Simulation summary

A vacant carbon site (Va_C) in 4H-SiC (space group P63mc) (at (0, 0, 0.19), Wyckoff 2a) was studied in r2SCAN with HSE06 band edges, where its (2+/+) level relative to the valence band maximum equals 1.68 eV, its (2+/+) level's depth below the conduction band minimum equals 1.46 eV, its (+/0) level relative to the valence band maximum equals 1.93 eV, its (+/0) level's depth below the conduction band minimum equals 1.21 eV, its (0/-) level relative to the valence band maximum equals 2.79 eV and its (0/-) level's depth below the conduction band minimum equals 0.35 eV.
Within hybrid DFT (HSE06), interstitial lanthanum (La_i) in orthorhombic La2TiO5 (remark: further charges may be stable) is found to have a (3+/+) level relative to the valence band maximum of 3.90 eV and a (3+/+) level's depth below the conduction band minimum of 1.23 eV.
Within hybrid DFT (HSE06), interstitial selenium (Se_i) in rhombohedral NaDySe2 (space group R-3m) (remark: further charges may be stable; 4f levels left out) is found to have a (2+/0) level relative to the valence band maximum of 0.32 eV, a (2+/0) level's depth below the conduction band minimum of 2.30 eV, a (0/2-) level relative to the valence band maximum of 2.59 eV and a (0/2-) level's depth below the conduction band minimum of 0.03 eV.
Interstitial lanthanum (La_i) in orthorhombic La3SbS6 (space group Cmc21) was studied in hybrid DFT (HSE06), where its (3+/+) level relative to the valence band maximum equals 0.78 eV and its (3+/+) level's depth below the conduction band minimum equals 1.20 eV.
Within hybrid DFT (HSE06), indium replacing cadmium (In_Cd) in monoclinic Ag2CdSnSe3S (space group Cm) is found to have a (+/0) level relative to the valence band maximum of 0.81 eV and a (+/0) level's depth below the conduction band minimum of 0.01 eV.
Within DD-RSH-CAM, interstitial titanium (Ti_i) in LiNbO3-type MgTiO3 is found to have a (4+/3+) level relative to the valence band maximum of 3.59 eV, a (4+/3+) level's depth below the conduction band minimum of 2.87 eV, a (3+/2+) level relative to the valence band maximum of 4.41 eV and a (3+/2+) level's depth below the conduction band minimum of 2.04 eV.
Nitrogen replacing sulfur (N_S) in tetragonal Cu2GaBS4 (space group I-4) was studied in r2SCAN with HSE06 band edges (remark: further charges may be stable), where its (0/-) level relative to the valence band maximum equals 0.50 eV and its (0/-) level's depth below the conduction band minimum equals 2.58 eV.
Magnesium replacing copper (Mg_Cu) in monoclinic YCuSe2 (space group C2/m) was studied in hybrid DFT (HSE06), where its (+/0) level relative to the valence band maximum equals 1.91 eV and its (+/0) level's depth below the conduction band minimum equals 0.06 eV.